Computed values

We ran r²SCAN with spin–orbit coupling on electron carriers in Li(NH3)I (Cmc21) and found that its Seebeck coefficient at 600 K and a carrier concentration of 1e+18 cm⁻³ is -464 uV/K, its Seebeck coefficient at 600 K and a carrier concentration of 1e+19 cm⁻³ is -270 uV/K and its Seebeck coefficient at 600 K and a carrier concentration of 1e+20 cm⁻³ is -104 uV/K.
When AgIrS2 (P21/m) is calculated with r²SCAN, the energy above hull (E_hull) is 0.0 meV atom⁻¹, the cohesive energy is 4.37 eV atom⁻¹, the ρ_calc is 7.71 g/cm^3 and the ΔEf with SOC is -0.396 eV atom⁻¹.
We ran r²SCAN+U on Ni4Ta2O9 (P-3c1) (for T = 600 K) and found that its upper cut-off frequency enclosing 50% of the integrated spectral thermal conductivity κ(ω) is 59 cm^-1 and its upper cut-off frequency enclosing 90% of the integrated spectral thermal conductivity κ(ω) is 124 cm^-1.
We ran r²SCAN on KVO2(SO4) (P212121) (remark: signs depend on the cell's orientation) and found that its frequency-doubling coefficient d14 is -0.80 pm/V.
When Y2Cu2O5 (C2/m) (for T = 300 K) is calculated with r²SCAN, the frequency at 50% cumulative lattice thermal conductivity for 100 nm grains is 95 cm^-1 and the frequency at 90% cumulative lattice thermal conductivity for 100 nm grains is 380 cm^-1.
When Bi4V2O11 (P-1) is calculated with r²SCAN, the ε∞ is 5.56, the ionic contribution to the dielectric constant is 36.9, the refraction index is 2.36, the birefringence Δn is 0.057, the reflectance in the transparent region below the gap is 0.164 and the electronic polarizability αe is 35.9 Å³ per formula unit. When Bi2VO5.5 (alloy) is measured, the refractive index is 2.4 (film, at 532 nm).
When MgAs4 (P41212) is calculated with r²SCAN, the 11 component of the elastic stiffness tensor in Voigt notation is 78.7 GPa, the 12 component of the elastic stiffness tensor in Voigt notation is 36.5 GPa, the 13 component of the elastic stiffness tensor in Voigt notation is 29.1 GPa, the 33 component of the elastic stiffness tensor in Voigt notation is 96.4 GPa, the 44 component of the elastic stiffness tensor in Voigt notation is 31.6 GPa and the 66 component of the elastic stiffness tensor in Voigt notation is 39.7 GPa.
We ran r²SCAN on Mn11Pd21 (P4/mmm) (for T = 300 K) and found that its median mean free path Λ of thermal energy carriers is 16 nm, its median speed of heat-carrying phonons is 2.6 km/s and its median relaxation time τ of the heat carriers is 5.5 ps.